DFT results

formula  system  method  remark  result
hydrogenated a-SiCN containing 21 atom % H (Si46N32C26H28 supercell)  one NH3 molecule, at one cell's bottleneck, in a ring of 7 Si, 2 C and 5 N atoms, centred 1.33 Å from the nearest atom of the undisturbed glass, closest contact H to H 1.70 Å  PBE0-D3(BJ) on r2SCAN+rVV10 geometries  not checked against measurements; the glass is a bond-switching model; bonds of the glass change; for the intact gas, which may also react with the glass; counted from a lower form of the glass; a lower path may be missing  permeation energy barrier ΔE_perm (top of the easiest pathway through the glass, with the free gas as zero) 2.47 eV; activation energy for diffusion, from the most stable site to the top of the easiest path through the glass 3.64 eV
La2Si2O7 in the amorphous state  one triplet O2 molecule, at one cell's bottleneck, in a ring of 3 La, 2 Si and 5 O atoms, centred 1.63 Å from the nearest atom of the undisturbed glass, closest contact O to O 2.34 Å  r2SCAN+rVV10  not checked against measurements; a learned potential made the glass; bonds of the glass change; the search can miss sites where the gas takes an electron or reacts; one of the path's saddles is unconfirmed, so the barrier may be too low; a lower path may be missing  permeation energy barrier ΔE_perm (top of the easiest pathway through the glass, with the free gas as zero) 2.01 eV; activation energy for diffusion, from the most stable site to the top of the easiest path through the glass 1.73 eV; zero-point energy (ZPE) correction to the energy barrier for permeation 0.05 eV
amorphous SiOₓ with x = 1.75 (modelled as Si40O70)  one H2O molecule, at one cell's bottleneck, in a ring of 10 Si and 9 O atoms, centred 2.03 Å from the nearest atom of the undisturbed glass, closest contact H to O 1.68 Å  r2SCAN+rVV10  not checked against measurements; the glass is a bond-switching model  permeation energy barrier ΔE_perm (top of the easiest pathway through the glass, with the free gas as zero) 0.27 eV; activation energy for diffusion, from the most stable site to the top of the easiest path through the glass 0.79 eV; zero-point energy (ZPE) correction to the energy barrier for permeation 0.10 eV
GeSe in the amorphous state  one He atom, at one cell's bottleneck, centred 2.5 Å from the nearest atom of the undisturbed glass, closest contact He to Se 2.78 Å  PBE0-D3(BJ) on r2SCAN+rVV10 geometries  not checked against measurements; a learned potential made the glass  permeation energy barrier ΔE_perm (top of the easiest pathway through the glass, with the free gas as zero) 0.29 eV; activation energy for diffusion, from the most stable site to the top of the easiest path through the glass 0.33 eV